[HSE06 (partly with r²SCAN force constants) + T-matrix] wurtzite AlN, Ni interstitial (Niᵢ), charge-neutral (remark: not checked against measurements): lowest resonant phonon-scattering frequency (sharp or broad, from the scattering phase shifts) = 4.5 THz
[r²SCAN + T-matrix] 4H-SiC, P interstitial (Pᵢ), 4H polytype, charge state +1 (remark: not checked against measurements; the defect's scattering is probably a little low; a charged defect's resonance can depend on the cell's size): lowest resonant phonon-scattering frequency (sharp or broad, from the scattering phase shifts) = 5.3 THz
[r²SCAN + T-matrix] monoclinic HfO2 [P21/c], interstitial As, charge +3 (remark: not checked against measurements; the defect's scattering is probably a little low; a charged defect's resonance can depend on the cell's size; the host's anharmonic force constants fit less well than usual): lowest resonant phonon-scattering frequency (sharp or broad, from the scattering phase shifts) = 3.0 THz
[r²SCAN + T-matrix] c-BN, F-for-N substitution (F_N), defect charge +1, spin magnetic moment 1 μB (remark: not checked against measurements; the defect's scattering is probably a little low; a charged defect's resonance can depend on the cell's size; leaves out scattering by the defect's spin or reorientation; rough, as an atom is too loosely held to be harmonic): lowest resonant phonon-scattering frequency (sharp or broad, from the scattering phase shifts) = 2.4 THz
[PBEsol (partly with r²SCAN force constants) + T-matrix] diamond cubic Si [Fd3̄m, No. 227], substitutional Pb impurity (Pb_Si), charge-neutral (remark: not checked against measurements): lowest resonant phonon-scattering frequency (sharp or broad, from the scattering phase shifts) = 1.8 THz
[r²SCAN + T-matrix] rutile GeO2 [P42/mnm], W on Ge's site, charge +1, 1 unpaired electron (remark: not checked against measurements; the defect's scattering is probably a little low; a charged defect's resonance can depend on the cell's size; leaves out scattering by the defect's spin or reorientation): lowest resonant phonon-scattering frequency (sharp or broad, from the scattering phase shifts) = 3.7 THz
[r²SCAN + T-matrix] wurtzite GaN [P6₃mc, No. 186], Ru-for-Ga substitution (Ru_Ga), charge state +1 (remark: not checked against measurements; the defect's scattering is probably a little low; a charged defect's resonance can depend on the cell's size): lowest resonant phonon-scattering frequency (sharp or broad, from the scattering phase shifts) = 3.3 THz